Simulation summary

We ran ωB97X-D3(BJ) on the reactant complex of the gas-phase reaction Si(CH3)3(NHSi(CH3)3) + Si(OH)(NH2)3 → Si(CH3)3(OSi(NH2)3) + Si(CH3)3(NH2) (singlet; second reactant: a molecular model of a silanol on nitride; surface modeled: silicon nitride) and found that its ΔS with respect to the free reactants at 298 K and 1 bar is -192.5 J/(mol K) and its Hirshfeld charge of the first reactant fragment is 0.04 e.

We ran ωB97X-D3(BJ) on the PtCl2(CO)···HCl precursor complex on the gas-phase oxidative-addition pathway to PtHCl3(CO) (spin multiplicity 1) and found that its ΔS with respect to the free reactants at 298 K and 1 bar is -137.0 J/(mol K) and its Hirshfeld charge of the first reactant fragment is -0.22 e.

We ran ωB97X-D3(BJ) on the product adduct of the vapor-phase abstraction step IrCl3 + H → IrCl2 + HCl (multiplicity = 4) and found that its ΔS with respect to the free reactants at 298 K and 1 bar is -73.0 J/(mol K), its Hirshfeld charge of the first reactant fragment is -0.15 e and its α minus β electron population on the first reactant's atoms is 3.00.

When the product complex of the gas-phase protolysis Mo(CH2CHCH2)Cp(CO)2 + HCl → MoCpCl(CO)2 + CH3CHCH2 (spin multiplicity 1) is calculated with ωB97X-D3(BJ), the ΔS with respect to the free reactants at 298 K and 1 bar is -140.1 J/(mol K) and the Hirshfeld charge of the first reactant fragment is 0.29 e.

We ran ωB97X-D3(BJ) on the product complex of the gas-phase protolysis Ir(acac)(CO)2 + HCl → IrCl(CO)2 + Hacac (singlet; Hacac: acetylacetone (enol), acac: acetylacetonate) and found that its ΔS with respect to the free reactants at 298 K and 1 bar is -125.5 J/(mol K) and its Hirshfeld charge of the first reactant fragment is 0.16 e.

We ran ωB97X-D3(BJ) on an intermediate of the gas-phase oxidative addition Pt(CH3)2 + N2H4 → Pt(CH3)2(NH2)2 (singlet, with both the old and the new bonds) and found that its ΔS with respect to the free reactants at 298 K and 1 bar is -158.4 J/(mol K) and its Hirshfeld charge of the first reactant fragment is -0.29 e.

When the post-reaction complex of the ligand exchange Zn(C2H5)2 + BH3 → ZnH(C2H5) + BH2CH2CH3 in the gas phase (spin multiplicity 1) is calculated with ωB97X-D3(BJ), the ΔS with respect to the free reactants at 298 K and 1 bar is -153.5 J/(mol K), the r(Zn–B) for the extra bond linking the two reactants is 2.14 Å, the MBO of the extra Zn–B bond between the two reactants is 0.29, the r(Zn–H) for the extra bond linking the two reactants is 1.78 Å, the MBO of the extra Zn–H bond between the two reactants is 0.36 and the Hirshfeld charge of the first reactant fragment is 0.25 e.

When an intermediate of the gas-phase reaction RuO4 + Si(NH2)3 → RuO3 + Si(O)(NH2)3 (doublet, with both the old and the new bonds; second reactant: a molecular model of a K centre, which is a threefold Si with an unpaired electron; surface modeled: silicon nitride) is calculated with ωB97X-D3(BJ), the ΔS with respect to the free reactants at 298 K and 1 bar is -133.9 J/(mol K), the Hirshfeld charge of the first reactant fragment is -0.25 e and the α minus β electron population on the first reactant's atoms is 0.98.

We ran ωB97X-D3(BJ) on the WOF4···N2H4 reactant complex on the gas-phase addition pathway to W(NH2NH)(OH)F4 (spin multiplicity 1) and found that its ΔS with respect to the free reactants at 298 K and 1 bar is -152.0 J/(mol K) and its Hirshfeld charge of the first reactant fragment is -0.33 e.

We ran ωB97X-D3(BJ) on the reactant complex (RC) of the protolysis BCl3(g) + CH3OH(g) → BCl2OCH3(g) + HCl(g) (spin multiplicity 1) and found that its ΔS with respect to the free reactants at 298 K and 1 bar is -153.5 J/(mol K) and its Hirshfeld charge of the first reactant fragment is -0.37 e.

When the reactant complex of the gas-phase addition MoO2Br2 + N2H4 → MoO(NH2NH)(OH)Br2 (singlet) is calculated with ωB97X-D3(BJ), the ΔS with respect to the free reactants at 298 K and 1 bar is -166.7 J/(mol K) and the Hirshfeld charge of the first reactant fragment is -0.28 e.

We ran ωB97X-D3(BJ) on the MoO2Cl2···NH3 reactant complex on the gas-phase addition pathway to MoO(NH2)(OH)Cl2 (spin multiplicity 1) and found that its ΔS with respect to the free reactants at 298 K and 1 bar is -143.4 J/(mol K) and its Hirshfeld charge of the first reactant fragment is -0.27 e.

We ran ωB97X-D3(BJ) on the post-reaction complex of the ligand exchange TaF5 + Al(CH3)2Cl → TaClF4 + Al(CH3)2F in the gas phase (spin multiplicity 1) and found that its ΔS with respect to the free reactants at 298 K and 1 bar is -182.0 J/(mol K), its r(F–Al) for the extra bond linking the two reactants is 1.86 Å, its MBO of the extra F–Al bond between the two reactants is 0.51 and its Hirshfeld charge of the first reactant fragment is -0.08 e.

When the reactant complex of the gas-phase protolysis WH2Cp2 + CH3OH → WH(CH3O)Cp2 + H2 (spin multiplicity 1) is calculated with ωB97X-D3(BJ), the ΔS with respect to the free reactants at 298 K and 1 bar is -129.5 J/(mol K) and the Hirshfeld charge of the first reactant fragment is 0.08 e.

We ran ωB97X-D3(BJ) on an intermediate formed when InF3 undergoes gas-phase ligand exchange with BH3 to yield InHF2 and BH2F (spin multiplicity 1, containing both the breaking and the forming bonds) and found that its ΔS with respect to the free reactants at 298 K and 1 bar is -130.7 J/(mol K), its r(In–B) for the extra bond linking the two reactants is 2.54 Å, its MBO of the extra In–B bond between the two reactants is 0.21 and its Hirshfeld charge of the first reactant fragment is 0.07 e.

We ran ωB97X-D3(BJ) on the reactant complex of the gas-phase ligand exchange Ti(N(CH3)2)4 + AlH3 → TiH(N(CH3)2)3 + AlH2(N(CH3)2) (spin multiplicity 1) and found that its ΔS with respect to the free reactants at 298 K and 1 bar is -174.8 J/(mol K) and its Hirshfeld charge of the first reactant fragment is 0.33 e.